First-principles data

1. TiGaN2 (space group R3m): r²SCAN formation energy from the elements -1.06 eV/atom
2. Ba2SrGa2O6 (space group C2/m): r²SCAN calculated band gap Eg 3.14 eV